At the PBEsol level, a neutral Sb vacancy defect in Cs2 Sb2 Sn1 [C2/c] (30-atom simulation cell, with respect to the elemental phases) shows a formation energy of 0.91 eV.
According to r²SCAN, substitutional vanadium (site 2 of 3) in open-framework Si (Si24) (1 in every 36 substituted) has a net spin moment of the cell of 1 μB and a largest spin moment on one atom of 1.262 μB.
At the HSE06 level, the (11-20) facet of Bi1 Cl6 Cs1 Mn1 [P312] (10.2 Å thick film) shows a largest spin moment on one atom of 4.589 μB.
At the PET-OMat-S (machine-learned potential) level, Ga2 S1 Si1 [I-42d] shows a formation energy of -0.27 eV/atom.
At the r²SCAN level, Al6 Co1 Ge2 [P31m] shows a lattice constant a of 6.612 Å and a lattice constant c of 3.744 Å.
At the GAM level, the (1 0 0) facet of Mo1 Pt4 [I4/m] (6.2 Å thick film) (remark: doubtful: it includes the strain energy of another functional's geometry) shows a surface energy of 2.48 J/m2.
According to HSEsol, a (10-10) thin film of In2 Mg1 Sc3 (around 9 Å thick, {211} surface in the parent cubic setting, substitutional Pb on the outermost In sites) has a work function of 3.59 eV.
According to r2SCAN+SOC, a substitutional Pb impurity at the Sn site (next to 3 Ni and 3 Pd) in Au1 Ni1 Pd1 Sn2 [P3m1] (1 in every 12 substituted) (remark: doubtful: it includes the strain energy of another functional's geometry) has a substitution energy of 0.73 eV.